DFT results

Within PBEsol, Rh1 Si2 Zn1 [Pmmn, No. 59] is found to have a calculated band gap of 0.00 eV. Within HSE06, H6 Mg2 Ru1 [Fm3̄m, No. 225] (+2% uniaxial strain along [111], other dimensions held) is found to have a calculated band gap of 4.53 eV. Fe4 Mn5 Ru1 [P4/mmm, No. 123] was studied in r2SCAN (remark: doubtful), where its calculated band gap equals 0.00 eV. ordered Hg₀.₃₇₅Cd₀.₆₂₅S₀.₈₇₅Se₀.₁₂₅ [P3m1, No. 156] (on the lattice of Hg3Zn5S7Se) was studied in BEEF-vdW, where its calculated band gap equals 0.59 eV.